| Compound | Space group | Case | Method | Remark | Result |
|---|---|---|---|---|---|
| silica | P41212 | α-cristobalite, uniaxial tension along [001], other stresses relaxed | PBEsol | the same calculation in r2SCAN missed its lab check; in r2SCAN an instability sets in before the peak | tensile σ_ideal (first true-stress peak) 54.6 GPa |
| aluminum arsenide | F-43m | tensile axis ∥ [221], all other σij = 0 | RPBE | the same calculation in r2SCAN missed its lab check | tensile σ_ideal (first true-stress peak) 12.4 GPa |
| tungsten carbide | P-6m2 | WC-type crystal, [2-1-13] tensile test, cell otherwise free to relax | RPBE | the same calculation in r2SCAN missed its lab check; in r2SCAN an instability sets in before the peak | tensile σ_ideal (first true-stress peak) 54.8 GPa |
| V2AlC | P63/mmc | MAX-phase structure, in tension along [0001], other stresses relaxed | RPBE | the same calculation in r2SCAN missed its lab check | tensile σ_ideal (first true-stress peak) 29.8 GPa |
| TiSi2 | Cmcm | C49 structure, axes a < c < b, in tension along [001], other stresses relaxed | PBEsol | the same calculation in r2SCAN missed its lab check; in r2SCAN an instability sets in before the peak | tensile σ_ideal (first true-stress peak) 26.1 GPa |
| zinc sulfide | F-43m | tensile axis ∥ [100], all other σij = 0 | r2SCAN | this method missed its lab check; in r2SCAN an instability sets in before the peak | tensile σ_ideal (first true-stress peak) 32.2 GPa; normalised ideal strength σid/E 0.539 |
| ruthenium | P63/mmc | ordered Y-for-Ru substitution (1 per 16 Ru sites), neutral Ru15Y supercell, space group P-6m2, uniaxial tension along [0001], all other stress components relaxed | PBEsol | not checked against measurements; earlier instabilities weren't tested; the pure host has one before its peak | tensile σ_ideal (first true-stress peak) 31.2 GPa; engineering tensile strain at peak stress 15 %; relative change in ideal tensile strength (ITS) compared with the undoped material -34.6 % |
| zirconium diboride | P6/mmm | AlB2-type crystal, [10-10] tensile test, cell otherwise free to relax | RPBE | the same calculation in r2SCAN missed its lab check | tensile σ_ideal (first true-stress peak) 30.0 GPa |
| Al_Cu substitutional defect at the Σ5(310)[001] STGB in fcc Cu | - | one Al atom per 0.20 nm² of GB area, tension normal to the GB at 0 K, lateral lattice parameters fixed, 40-site bicrystal, minimum width 3.6 Å, GB spacing 12 Å | PBEsol | not checked against measurements; usually a few % past an instability | ideal tensile strength σ_max (peak normal stress) 20.2 GPa |
| SrF2 | Fm-3m | fluorite-type structure, in tension along [100], other stresses relaxed | r2SCAN | this method missed its lab check; in r2SCAN an instability sets in before the peak | tensile σ_ideal (first true-stress peak) 35.0 GPa; normalised ideal strength σid/E 0.346 |
| (103)[010] symmetric tilt grain boundary in C11b MoSi2 | - | pulled perpendicular to the grain boundary at fixed cross-section and 0 K, 36-site bicrystal cell, 3.2 Å across at minimum, grains 12 Å thick, energy cutoff of 450 eV | r2SCAN | not checked against measurements; usually a few % past an instability | ideal tensile strength σ_max (peak normal stress) 33.6 GPa |
| aluminum nitride | P63mc | ordered C-for-N substitution (1 per 8 N sites), wurtzite-derived Al8N7C supercell, neutral, Cm, under [0001] uniaxial tension, remaining stresses fully relaxed | HSE06 on r2SCAN geometries | not checked against measurements; the structure may change to another form before the highest stress; the cell distorts with no load, and only one orientation of that was followed; earlier instabilities weren't tested | ideal tensile strength (ITS) estimate at the critical strain from r2SCAN 40.2 GPa |
| GaSb | F-43m | under a constant hydrostatic tension of 2 GPa, in tension along [100], other stresses relaxed, stress and strain counted from the hydrostatic state | PBEsol | not checked against measurements | tensile σ_ideal (first true-stress peak) 10.6 GPa; engineering tensile strain at peak stress 27.5 % |
| the Σ9 (221)[1-10] symmetric tilt grain boundary in fcc Ag | - | pulled along its normal at 0 K with the lateral lattice held, 80-site bicrystal 5.8 Å across at its narrowest with boundaries 14 Å apart, 450 eV cutoff | r2SCAN | not checked against measurements; a rearranged structure's, as it gave way in part first, so it may depend much on the loading steps; usually a few % past an instability | ideal tensile strength σ_max (peak normal stress) 8.8 GPa |
| interstitial O at the (11-21)[1-100] symmetric tilt grain boundary in hcp Ti | - | one O atom per 0.25 nm² of boundary, pulled along its normal at 0 K with the lateral lattice held, 36-site bicrystal 5.1 Å across at its narrowest with boundaries 13 Å apart | r2SCAN | not checked against measurements; a lower structure of the boundary may exist; the cell's two boundaries interact; the boundary hardly binds this guest, so it's unlikely to reach this coverage; a rearranged structure's, as it gave way in part first, so it may depend much on the loading steps; a magnetic state lies lower at the highest stress; usually a few % past an instability | ideal tensile strength σ_max (peak normal stress) 17.9 GPa |
| molybdenum | Im-3m | ordered Bi-for-Mo substitution (1 per 16 Mo sites), uncharged Mo15Bi ordered cell, symmetry Pm-3m, pulled along [100] under uniaxial stress | r2SCAN | not checked against measurements; earlier instabilities weren't tested | tensile σ_ideal (first true-stress peak) 22.2 GPa; engineering tensile strain at peak stress 13.5 %; relative change in ideal tensile strength (ITS) compared with the undoped material -29.6 % |
| titanium nitride | Fm-3m | ordered C-for-N substitution (1 per 8 N sites), neutral Ti8N7C cell of symmetry Fm-3m, in tension along [100], other stresses relaxed | RPBE | not checked against measurements; earlier instabilities weren't tested; the pure host has one before its peak | tensile σ_ideal (first true-stress peak) 26.2 GPa; engineering tensile strain at peak stress 15 % |
| ZnO | P63mc | wurtzite structure, under a constant hydrostatic tension of 2 GPa, in tension along [2-1-10], other stresses relaxed, stress and strain counted from the hydrostatic state | RPBE | not checked against measurements | tensile σ_ideal (first true-stress peak) 17.4 GPa; engineering tensile strain at peak stress 23.8 % |
| BeTe | F-43m | in tension along [111], other stresses relaxed | RPBE | the same calculation in r2SCAN missed its lab check | tensile σ_ideal (first true-stress peak) 8.49 GPa |
| ruthenium monosilicide | Pm-3m | tensile axis ∥ [211], all other σij = 0 | PBEsol | the same calculation in r2SCAN missed its lab check; in r2SCAN an instability sets in before the peak | tensile σ_ideal (first true-stress peak) 23.6 GPa |
| niobium nitride | Fm-3m | uniaxial tension along [111] superimposed on a constant hydrostatic pressure of 4 GPa, other stress components relaxed, stress and strain relative to the hydrostatic state | RPBE | not checked against measurements; in r2SCAN the structure is unstable, or nearly so, even before it's strained; another distortion may set in much earlier; earlier instabilities weren't tested | tensile σ_ideal (first true-stress peak) 94.6 GPa; engineering tensile strain at peak stress 52.5 % |